DFT results

At the B3LYP-D4/C-PCM level, the intermediate in the aqueous cleavage of the Sn-N bond of SnF3-NHSn(OH)3 (a cluster model of the oxidised surface of a nitride of Sn) by F⁻ (3 further explicit waters, etchant at 1 mol/L, a path on which the metal first binds the new group; at this point: with the bond whole and a new group other than water on the metal) shows a Sn-N distance (bond to the leaving group) of 2.173 Å, a Sn-O distance (new bond) of 2.053 Å and an angle between the new bond and the bond to the leaving group of 93 degrees.